Relaxed structures from a DFT study of the asymmetric 33.3° tilt grain boundary about [111], (-1 7 -6)/(-2 3 -1) in fcc Cu

They can include metastable forms and reference structures, such as a clean host or a free molecule. Learned potentials proposed many of the starting structures, and made any amorphous part.

A form of the boundary (Cu327), relaxed in r2SCAN:
327
Lattice="6.1932 0 -0.0057 -2.0644 19.2276 0.0061 0.2034 5.6278 31.8021" pbc="T T T"
Cu 0 0 0
Cu 2.064 9.614 0
Cu 4.155 1.455 0.195
Cu -0.017 11.044 0.188
Cu 2.095 2.916 0.352
Cu 4.11 12.502 0.428
Cu 0.022 4.372 0.559
Cu 2.052 13.969 0.598
Cu 4.146 5.83 0.739
Cu -0.015 15.416 0.793
Cu 2.079 7.269 0.941
Cu 4.103 16.869 0.975
Cu 2.06 18.333 1.14
Cu -0.002 8.713 1.156
Cu 2.092 0.573 1.35
Cu 4.103 10.169 1.387
Cu 0.044 2.033 1.528
Cu 2.047 11.611 1.549
Cu 4.173 3.468 1.703
Cu -0.013 13.058 1.732
Cu 2.091 4.919 1.891
Cu 4.125 14.522 1.931
Cu 0.006 6.39 2.068
Cu 2.049 15.964 2.18
Cu 4.124 7.834 2.324
Cu -0.009 17.434 2.283
Cu 2.039 9.241 2.52
Cu 4.155 18.911 2.47
Cu 4.177 1.138 2.702
Cu -0.036 10.699 2.68
Cu 2.127 2.594 2.868
Cu 4.126 12.169 2.973
Cu 0.069 4.042 3.079
Cu 2.069 13.636 3.074
Cu 4.152 5.457 3.205
Cu 0.003 15.055 3.302
Cu 2.029 6.899 3.431
Cu 4.113 16.533 3.475
Cu 2.087 18.005 3.59
Cu -0.052 8.378 3.749
Cu 0.046 19.463 3.847
Cu 0.06 1.737 4.029
Cu 4.099 9.841 3.955
Cu 2.064 11.23 3.987
Cu 4.225 3.178 4.215
Cu 0.035 12.733 4.18
Cu 2.149 4.602 4.43
Cu 4.092 14.218 4.405
Cu -0.022 6.039 4.534
Cu 0.074 17.036 4.706
Cu 4.041 7.339 4.78
Cu 2.054 15.555 4.896
Cu 4.161 18.594 4.906
Cu 2.054 8.807 5.027
Cu 0.025 10.473 5.139
Cu 2.097 20.041 5.221
Cu 2.166 2.277 5.352
Cu 2.076 13.135 5.5
Cu 0.194 3.869 5.727
Cu 4.22 5.185 5.788
Cu 4.514 12.178 5.808
Cu -0.187 14.509 5.867
Cu 1.844 6.494 5.992
Cu 4.31 16.378 5.986
Cu 2.142 17.772 5.994
Cu 4.477 9.039 6.293
Cu 2.659 10.749 6.321
Cu -0.047 18.856 6.312
Cu 0.188 1.298 6.434
Cu 4.389 2.788 6.623
Cu -0.441 6.974 6.812
Cu 3.642 14.228 6.874
Cu 2.46 4.159 7.047
Cu 0.686 9.273 7.033
Cu 0.71 11.956 7.058
Cu 0.345 16.623 7.163
Cu 2.526 1.448 7.631
Cu 3.951 18.368 7.558
Cu 3.421 6.923 7.68
Cu 1.266 14.271 7.708
Cu 2.632 16.223 7.738
Cu 4.977 10.779 7.814
Cu 0.522 3.045 8.044
Cu 4.863 4.638 8.123
Cu 0.978 5.522 8.253
Cu 3.03 9.341 8.256
Cu -0.946 13.221 8.271
Cu 2.982 12.031 8.447
Cu 1.608 18.479 8.368
Cu 2.87 20.577 8.419
Cu -1.162 15.654 8.62
Cu 1.177 7.85 8.779
Cu 1.032 10.524 9.144
Cu 3.244 3.016 9.206
Cu -0.625 18.087 9.237
Cu 5.251 6.724 9.272
Cu 3.135 14.338 9.322
Cu 3.095 5.396 9.636
Cu 5.229 9.124 9.589
Cu 1.064 12.954 9.714
Cu -0.889 20.576 9.658
Cu 3.297 16.881 9.844
Cu 1.07 15.568 9.919
Cu 5.175 11.62 10.142
Cu 1.146 3.924 10.199
Cu 3.19 7.787 10.179
Cu 3.346 19.207 10.241
Cu 3.134 10.273 10.549
Cu 5.321 2.545 10.553
Cu -0.95 14.107 10.64
Cu 1.087 6.368 10.701
Cu 1.252 17.919 10.753
Cu 5.217 4.989 11.019
Cu 1.216 20.389 10.975
Cu 1.088 8.87 11.077
Cu 3.155 12.694 11.108
Cu -0.861 16.534 11.16
Cu 3.219 3.637 11.584
Cu 5.229 7.504 11.607
Cu 1.083 11.333 11.575
Cu 3.188 15.188 11.64
Cu -0.828 18.999 11.632
Cu 1.172 2.234 12.041
Cu 5.203 9.968 12.017
Cu 1.116 13.842 12.038
Cu 3.178 6.108 12.06
Cu 3.272 17.643 12.189
Cu 3.148 8.606 12.527
Cu -0.958 12.446 12.535
Cu 3.231 20.127 12.547
Cu 1.123 4.718 12.552
Cu 1.164 16.269 12.582
Cu 5.275 3.355 12.982
Cu 1.104 7.22 13.023
Cu 3.156 11.059 12.998
Cu -0.927 14.904 13.055
Cu 1.182 18.766 13.073
Cu 5.246 5.824 13.466
Cu 1.081 9.695 13.476
Cu 3.183 13.529 13.51
Cu 1.145 21.212 13.48
Cu -0.882 17.37 13.569
Cu 3.195 4.451 13.972
Cu 5.217 8.321 13.959
Cu 1.107 12.171 13.967
Cu 3.22 15.993 14.043
Cu -0.918 19.846 14.008
Cu 3.169 6.934 14.432
Cu 5.222 10.792 14.43
Cu 1.131 3.076 14.452
Cu 1.139 14.627 14.477
Cu 3.223 18.483 14.515
Cu 1.114 5.554 14.921
Cu 3.151 9.416 14.917
Cu 3.192 20.953 14.943
Cu -0.94 13.256 14.954
Cu 1.16 17.104 14.984
Cu 5.252 4.183 15.398
Cu 1.089 8.04 15.385
Cu 3.173 11.881 15.411
Cu 1.132 19.581 15.445
Cu -0.911 15.719 15.461
Cu 3.184 2.817 15.901
Cu 5.223 6.658 15.855
Cu 1.097 10.52 15.872
Cu 3.206 14.342 15.929
Cu -0.92 18.204 15.946
Cu 5.214 9.143 16.34
Cu 3.171 5.281 16.356
Cu 1.129 12.981 16.39
Cu 3.214 16.823 16.416
Cu -0.949 20.679 16.403
Cu 3.143 7.758 16.817
Cu 5.242 11.606 16.847
Cu 1.111 3.909 16.858
Cu 1.152 15.447 16.884
Cu 3.188 19.309 16.88
Cu 1.08 6.379 17.286
Cu 3.164 10.236 17.324
Cu 3.171 21.786 17.349
Cu -0.919 14.07 17.371
Cu 1.134 17.928 17.369
Cu 5.221 5.017 17.794
Cu 1.083 8.87 17.758
Cu 3.196 12.691 17.834
Cu -0.914 16.541 17.842
Cu 1.108 20.411 17.829
Cu 5.185 7.492 18.232
Cu 3.158 3.65 18.321
Cu 1.12 11.333 18.291
Cu 3.221 15.167 18.325
Cu -0.943 19.038 18.335
Cu 3.121 6.096 18.728
Cu 5.23 9.958 18.746
Cu 1.147 13.803 18.803
Cu 3.199 17.643 18.778
Cu -0.972 21.507 18.819
Cu 3.139 8.593 19.219
Cu 3.18 20.144 19.249
Cu 1.072 4.735 19.254
Cu 5.261 12.416 19.266
Cu 1.155 16.256 19.274
Cu 1.031 7.219 19.612
Cu 1.124 18.754 19.741
Cu 3.187 11.02 19.763
Cu -0.901 14.894 19.784
Cu 3.131 22.628 19.76
Cu 5.131 5.863 20.169
Cu 1.114 9.674 20.161
Cu 3.22 13.53 20.226
Cu -0.926 17.359 20.194
Cu 1.084 21.225 20.217
Cu 5.164 8.328 20.641
Cu 1.147 12.169 20.693
Cu 3.215 15.992 20.724
Cu 3.086 4.474 20.826
Cu -0.914 19.873 20.782
Cu 3.051 6.943 21.048
Cu 3.216 18.495 21.1
Cu 5.253 10.756 21.161
Cu -1.018 22.317 21.248
Cu 1.169 14.589 21.252
Cu 0.957 5.655 21.56
Cu 1.113 17.075 21.622
Cu 3.156 20.939 21.602
Cu -0.872 13.242 21.659
Cu 3.233 9.294 21.882
Cu 1.005 7.981 21.957
Cu 5.191 4.286 22.143
Cu 3.238 11.909 22.087
Cu -0.926 15.739 22.212
Cu 1.207 19.466 22.165
Cu 1.168 10.524 22.479
Cu -0.949 18.139 22.529
Cu 4.928 6.776 22.564
Cu 1.058 21.846 22.595
Cu 3.271 14.338 22.657
Cu 3.126 17.013 23.022
Cu 5.465 9.209 23.181
Cu 1.433 4.286 23.382
Cu 2.695 6.383 23.433
Cu 1.321 12.831 23.354
Cu 5.248 11.642 23.53
Cu 1.273 15.522 23.545
Cu 3.325 19.34 23.548
Cu -0.56 20.224 23.678
Cu 3.781 21.818 23.757
Cu -0.675 14.083 23.987
Cu 1.671 8.64 24.063
Cu 3.037 10.591 24.093
Cu 0.882 17.939 24.121
Cu 0.352 6.494 24.244
Cu 1.777 23.414 24.17
Cu 3.958 8.239 24.638
Cu 3.592 12.906 24.743
Cu 3.617 15.59 24.768
Cu 1.842 20.703 24.754
Cu 0.661 10.635 24.927
Cu 4.744 17.888 24.989
Cu -0.086 22.075 25.178
Cu 4.115 23.565 25.367
Cu 4.349 6.007 25.489
Cu 1.643 14.113 25.48
Cu -0.174 15.823 25.508
Cu 2.161 7.091 25.807
Cu -0.008 8.484 25.815
Cu 2.459 18.368 25.809
Cu 4.49 10.354 25.934
Cu -0.211 12.684 25.993
Cu 0.082 19.677 26.013
Cu 4.109 20.993 26.074
Cu 2.227 11.727 26.301
Cu 2.137 22.586 26.449
Cu 2.206 4.821 26.58
Cu 4.277 14.389 26.662
Cu 2.249 16.055 26.774
Cu 0.142 6.269 26.895
Cu 2.249 9.307 26.905
Cu 0.262 17.523 27.021
Cu 4.228 7.826 27.095
Cu 4.324 18.824 27.267
Cu 0.211 10.644 27.396
Cu 2.154 20.26 27.371
Cu 4.268 12.129 27.621
Cu 0.078 21.684 27.586
Cu 2.238 13.632 27.814
Cu 0.203 15.021 27.846
Cu 4.243 23.125 27.772
Cu 4.256 5.4 27.955
Cu 4.355 16.484 28.052
Cu 2.216 6.857 28.211
Cu 0.19 8.329 28.326
Cu 2.273 17.963 28.37
Cu 4.299 9.807 28.499
Cu 0.15 19.405 28.596
Cu 2.234 11.226 28.727
Cu 4.234 20.821 28.722
Cu 0.177 12.693 28.828
Cu 2.176 22.269 28.933
Cu 4.339 14.163 29.121
Cu 0.126 23.724 29.099
Cu 0.148 5.951 29.331
Cu 2.264 15.622 29.281
Cu 4.312 7.428 29.518
Cu 0.178 17.028 29.477
Cu 2.254 8.898 29.621
Cu 4.297 18.472 29.733
Cu 0.178 10.341 29.87
Cu 2.212 19.944 29.91
Cu 4.316 11.804 30.069
Cu 0.129 21.394 30.098
Cu 2.255 13.252 30.252
Cu 4.259 22.83 30.273
Cu 0.2 14.693 30.414
Cu 2.211 24.289 30.451
Cu 4.305 16.149 30.645
Cu 2.243 6.529 30.661
Cu 0.199 7.993 30.826
Cu 2.224 17.593 30.86
Cu 4.318 9.447 31.008
Cu 0.157 19.032 31.062
Cu 2.251 10.894 31.203
Cu 4.28 20.49 31.242
Cu 0.192 12.361 31.373
Cu 2.208 21.946 31.449
Cu 4.32 13.818 31.613
Cu 0.148 23.408 31.606

A form of the boundary (Cu327), relaxed in r2SCAN:
327
Lattice="6.1932 0 -0.0001 -2.0644 19.2276 0.0031 0.1689 5.6335 31.7996" pbc="T T T"
Cu 0 0 0
Cu 2.064 9.614 0
Cu 4.155 1.455 0.195
Cu -0.018 11.045 0.188
Cu 2.096 2.916 0.352
Cu 4.11 12.502 0.428
Cu 0.023 4.372 0.559
Cu 2.051 13.969 0.598
Cu 4.146 5.83 0.738
Cu -0.015 15.416 0.794
Cu 2.079 7.269 0.94
Cu 4.103 16.869 0.976
Cu 2.06 18.333 1.14
Cu -0.002 8.713 1.155
Cu 2.091 0.574 1.35
Cu 4.102 10.169 1.387
Cu 0.044 2.033 1.528
Cu 2.047 11.611 1.549
Cu 4.174 3.469 1.703
Cu -0.015 13.058 1.733
Cu 2.091 4.919 1.891
Cu 4.124 14.522 1.932
Cu 0.006 6.39 2.067
Cu 2.048 15.965 2.18
Cu 4.123 7.834 2.324
Cu -0.01 17.435 2.283
Cu 2.038 9.241 2.52
Cu 4.154 18.912 2.47
Cu 4.176 1.139 2.703
Cu -0.038 10.7 2.68
Cu 2.127 2.594 2.867
Cu 4.124 12.169 2.974
Cu 0.069 4.043 3.079
Cu 2.067 13.636 3.074
Cu 4.152 5.458 3.204
Cu 0.002 15.055 3.302
Cu 2.029 6.899 3.43
Cu 4.112 16.534 3.476
Cu 2.086 18.006 3.59
Cu -0.054 8.379 3.747
Cu 0.045 19.464 3.847
Cu 0.059 1.739 4.029
Cu 4.097 9.84 3.955
Cu 2.062 11.23 3.988
Cu 4.225 3.18 4.215
Cu 0.033 12.734 4.181
Cu 2.15 4.603 4.429
Cu 4.09 14.219 4.405
Cu -0.023 6.04 4.532
Cu 0.074 17.037 4.706
Cu 4.04 7.34 4.781
Cu 2.053 15.556 4.899
Cu 4.16 18.596 4.906
Cu 2.051 8.806 5.029
Cu 0.021 10.472 5.138
Cu 2.095 20.042 5.221
Cu 2.165 2.279 5.352
Cu 2.075 13.136 5.5
Cu 0.195 3.873 5.727
Cu 4.221 5.187 5.79
Cu 4.509 12.177 5.806
Cu -0.189 14.509 5.868
Cu 1.843 6.492 5.992
Cu 4.31 16.381 5.987
Cu 2.14 17.773 5.993
Cu 4.472 9.04 6.294
Cu 2.654 10.749 6.321
Cu -0.049 18.855 6.314
Cu 0.188 1.3 6.433
Cu 4.39 2.79 6.621
Cu -0.441 6.977 6.81
Cu 3.641 14.229 6.873
Cu 2.461 4.161 7.048
Cu 0.681 9.276 7.035
Cu 0.704 11.958 7.054
Cu 0.345 16.622 7.163
Cu 2.526 1.45 7.629
Cu 3.947 18.372 7.558
Cu 3.42 6.925 7.677
Cu 1.266 14.271 7.706
Cu 2.631 16.224 7.736
Cu 4.972 10.782 7.814
Cu 0.522 3.045 8.042
Cu 4.862 4.635 8.129
Cu 0.975 5.523 8.251
Cu 3.026 9.342 8.256
Cu -0.948 13.223 8.272
Cu 2.977 12.035 8.444
Cu 1.606 18.482 8.367
Cu 2.868 20.58 8.417
Cu -1.166 15.656 8.618
Cu 1.175 7.85 8.777
Cu 1.029 10.527 9.143
Cu 3.241 3.016 9.206
Cu -0.628 18.087 9.235
Cu 5.25 6.725 9.27
Cu 3.132 14.34 9.322
Cu 3.092 5.398 9.634
Cu 5.226 9.125 9.587
Cu 1.062 12.957 9.714
Cu -0.89 20.576 9.656
Cu 3.294 16.883 9.843
Cu 1.066 15.571 9.915
Cu 5.172 11.622 10.142
Cu 1.143 3.926 10.197
Cu 3.188 7.789 10.178
Cu 3.342 19.21 10.24
Cu 3.131 10.275 10.549
Cu 5.318 2.547 10.551
Cu -0.953 14.109 10.64
Cu 1.084 6.369 10.699
Cu 1.249 17.921 10.752
Cu 5.214 4.991 11.016
Cu 1.213 20.391 10.975
Cu 1.085 8.872 11.075
Cu 3.153 12.695 11.107
Cu -0.865 16.536 11.159
Cu 3.216 3.64 11.584
Cu 5.226 7.505 11.605
Cu 1.081 11.334 11.575
Cu 3.185 15.191 11.639
Cu -0.831 19.001 11.63
Cu 1.169 2.236 12.039
Cu 5.201 9.969 12.016
Cu 1.113 13.844 12.037
Cu 3.175 6.11 12.059
Cu 3.269 17.645 12.188
Cu 3.146 8.608 12.526
Cu -0.961 12.448 12.534
Cu 3.228 20.13 12.546
Cu 1.12 4.72 12.551
Cu 1.161 16.271 12.581
Cu 5.272 3.357 12.98
Cu 1.101 7.222 13.021
Cu 3.154 11.061 12.997
Cu -0.93 14.906 13.054
Cu 1.178 18.768 13.072
Cu 5.243 5.826 13.465
Cu 1.079 9.697 13.475
Cu 3.18 13.531 13.509
Cu 1.142 21.214 13.479
Cu -0.885 17.372 13.568
Cu 3.192 4.453 13.971
Cu 5.214 8.322 13.958
Cu 1.104 12.173 13.967
Cu 3.217 15.994 14.042
Cu -0.921 19.848 14.006
Cu 3.166 6.936 14.431
Cu 5.219 10.794 14.429
Cu 1.129 3.078 14.451
Cu 1.136 14.629 14.476
Cu 3.219 18.485 14.514
Cu 1.111 5.556 14.92
Cu 3.148 9.417 14.917
Cu 3.189 20.955 14.942
Cu -0.943 13.258 14.953
Cu 1.157 17.106 14.983
Cu 5.249 4.185 15.397
Cu 1.086 8.041 15.384
Cu 3.171 11.883 15.409
Cu 1.129 19.583 15.444
Cu -0.914 15.721 15.46
Cu 3.181 2.819 15.899
Cu 5.22 6.66 15.854
Cu 1.095 10.522 15.871
Cu 3.202 14.344 15.928
Cu -0.923 18.206 15.945
Cu 5.212 9.145 16.339
Cu 3.169 5.283 16.355
Cu 1.126 12.983 16.389
Cu 3.211 16.825 16.414
Cu -0.952 20.681 16.402
Cu 3.141 7.76 16.816
Cu 5.24 11.608 16.846
Cu 1.108 3.911 16.857
Cu 1.149 15.449 16.882
Cu 3.186 19.31 16.879
Cu 1.078 6.381 17.285
Cu 3.162 10.237 17.323
Cu 3.169 21.788 17.348
Cu -0.922 14.072 17.37
Cu 1.131 17.93 17.368
Cu 5.219 5.018 17.793
Cu 1.08 8.872 17.757
Cu 3.193 12.693 17.832
Cu -0.917 16.544 17.841
Cu 1.105 20.413 17.827
Cu 5.182 7.494 18.231
Cu 3.155 3.652 18.32
Cu 1.117 11.335 18.29
Cu 3.219 15.169 18.323
Cu -0.946 19.041 18.334
Cu 3.119 6.098 18.727
Cu 5.228 9.96 18.745
Cu 1.143 13.805 18.802
Cu 3.196 17.644 18.777
Cu -0.975 21.509 18.819
Cu 3.136 8.595 19.218
Cu 3.177 20.146 19.248
Cu 1.069 4.737 19.253
Cu 5.258 12.418 19.265
Cu 1.151 16.258 19.273
Cu 1.028 7.221 19.611
Cu 1.122 18.756 19.74
Cu 3.184 11.022 19.761
Cu -0.904 14.897 19.783
Cu 3.128 22.63 19.76
Cu 5.129 5.865 20.168
Cu 1.112 9.676 20.16
Cu 3.216 13.532 20.224
Cu -0.929 17.361 20.194
Cu 1.081 21.226 20.215
Cu 5.162 8.33 20.64
Cu 1.145 12.171 20.691
Cu 3.212 15.994 20.724
Cu 3.084 4.475 20.824
Cu -0.917 19.875 20.783
Cu 3.048 6.945 21.047
Cu 3.213 18.497 21.1
Cu 5.25 10.757 21.159
Cu 1.166 14.591 21.25
Cu -1.021 22.319 21.248
Cu 0.955 5.657 21.559
Cu 1.11 17.077 21.621
Cu 3.154 20.94 21.601
Cu -0.875 13.245 21.657
Cu 3.231 9.295 21.884
Cu 1.003 7.983 21.956
Cu 5.187 4.29 22.143
Cu 3.236 11.91 22.085
Cu -0.929 15.741 22.211
Cu 1.205 19.468 22.165
Cu 1.165 10.526 22.477
Cu -0.952 18.141 22.529
Cu 4.925 6.779 22.564
Cu 1.056 21.85 22.592
Cu 3.268 14.339 22.655
Cu 3.122 17.016 23.022
Cu 5.463 9.21 23.181
Cu 1.429 4.286 23.381
Cu 2.692 6.384 23.431
Cu 1.32 12.831 23.355
Cu 5.245 11.643 23.527
Cu 1.271 15.524 23.543
Cu 3.322 19.343 23.548
Cu -0.564 20.231 23.669
Cu 3.775 21.821 23.756
Cu -0.675 14.084 23.985
Cu 1.666 8.642 24.062
Cu 3.031 10.595 24.093
Cu 0.877 17.941 24.122
Cu 0.35 6.494 24.241
Cu 1.771 23.416 24.17
Cu 3.952 8.244 24.636
Cu 3.593 12.908 24.745
Cu 3.616 15.59 24.764
Cu 1.836 20.705 24.75
Cu 0.656 10.637 24.925
Cu 4.738 17.889 24.989
Cu -0.093 22.076 25.178
Cu 4.109 23.567 25.366
Cu 4.347 6.011 25.485
Cu 1.643 14.117 25.478
Cu -0.175 15.826 25.505
Cu 2.157 7.093 25.806
Cu -0.013 8.485 25.811
Cu 2.454 18.374 25.807
Cu 4.487 10.357 25.931
Cu -0.212 12.689 25.993
Cu 0.076 19.679 26.009
Cu 4.102 20.993 26.072
Cu 2.222 11.73 26.298
Cu 2.132 22.587 26.447
Cu 2.202 4.824 26.577
Cu 4.276 14.394 26.661
Cu 2.247 16.06 26.77
Cu 0.138 6.271 26.893
Cu 2.245 9.311 26.9
Cu 0.258 17.526 27.018
Cu 4.224 7.829 27.093
Cu 4.32 18.826 27.266
Cu 0.207 10.647 27.394
Cu 2.147 20.263 27.37
Cu 4.264 12.132 27.618
Cu 0.072 21.686 27.584
Cu 2.235 13.636 27.811
Cu 0.201 15.026 27.843
Cu 4.238 23.127 27.77
Cu 4.252 5.402 27.951
Cu 4.351 16.487 28.051
Cu 2.211 6.86 28.208
Cu 0.185 8.332 28.323
Cu 2.268 17.967 28.368
Cu 4.295 9.811 28.497
Cu 0.145 19.408 28.594
Cu 2.23 11.23 28.724
Cu 4.228 20.823 28.72
Cu 0.173 12.697 28.825
Cu 2.17 22.272 28.931
Cu 4.335 14.167 29.119
Cu 0.121 23.727 29.096
Cu 0.143 5.954 29.329
Cu 2.259 15.625 29.278
Cu 4.307 7.431 29.516
Cu 0.174 17.032 29.475
Cu 2.249 8.901 29.618
Cu 4.292 18.476 29.732
Cu 0.173 10.344 29.867
Cu 2.206 19.947 29.908
Cu 4.312 11.808 30.065
Cu 0.123 21.398 30.096
Cu 2.251 13.255 30.249
Cu 4.254 22.833 30.271
Cu 0.195 14.697 30.411
Cu 2.206 24.293 30.448
Cu 4.3 16.153 30.643
Cu 2.237 6.533 30.658
Cu 0.194 7.997 30.823
Cu 2.218 17.597 30.859
Cu 4.313 9.45 31.005
Cu 0.151 19.036 31.061
Cu 2.246 10.897 31.2
Cu 4.274 20.494 31.24
Cu 0.187 12.364 31.37
Cu 2.202 21.95 31.447
Cu 4.315 13.822 31.611
Cu 0.142 23.412 31.603
